Simulation summary

## a-InGaZnO<sub>4</sub> model prepared by cooling at 270 K/ps, O atom (bonded to 3 In and 1 Ga at 1.91 to 2.27 Å), quenched sample no. 6, free of defects
r²SCAN with semicore states results
remark: such values missed their lab check; a learned potential made the glass; the sign means little, as η is near 1
electric quadrupole coupling constant C_Q of the O-17 nucleus: -2.71 MHz

## amorphous Al2SiO5, reaction Si-O + HF → Si-F + H-O of one molecule with one Si-O bond, at one 1.63 Å bond picked as typical, with the attacked Si bonded to 4 O, and the leaving O to 2 Si at an angle of 170° to the bond
r²SCAN on r²SCAN+rVV10 geometries results
remark: barely checked against measurements; a learned potential made the glass; other bonds change too; probably about 0.2 eV too low, to judge by coupled cluster on molecules; the search is unsure in glasses with a metal; the highest of 2 saddles
energy of the transition state with respect to the separated reactants (free molecule and glass): 1.04 eV

## HfCp2Cl2 adsorbed on bare β-Mo2N(001), molecular adsorption, coverage 0.69 nm⁻²
vdW-DF2 results
remark: the surface is metastable, as it has a lower form; at best metastable, as a reacted form is lower in r2SCAN+rVV10
shortest bond length between an Cl atom of the adsorbate and an Mo atom of the surface: 2.63 Å

## the reaction CCHC(CC)CHCHCC* → CCHCCHCHCC* + C2* on Ru(0001) precovered with 7.9 O per nm², 1.02 nm² cell
RPBE//rev-vdW-DF2 results
remark: not checked against measurements; the layer rearranges into a higher form than its reference, and a lower one may exist
reaction energy at infinite separation of the adsorbed species: 0.83 eV